rhombohedral CaZrO₃ (calcium zirconate) (space group R-3) was studied in r²SCAN+rVV10, where its magnetization M equals 0.00 Bohr magnetons per atom.
Within r²SCAN, monoclinic La₃CNF₂ (space group P2₁/m) is found to have a magnetization M of 0.00 Bohr magnetons per atom.
Within r²SCAN, tetragonal Rb₂NaPdF₅ (space group I4mm) is found to have a magnetization M of 0.00 Bohr magnetons per atom.
Within GGA-PBE, cubic CaScAg₂ (space group Fm-3m) is found to have a magnetization M of 0.00 Bohr magnetons per atom.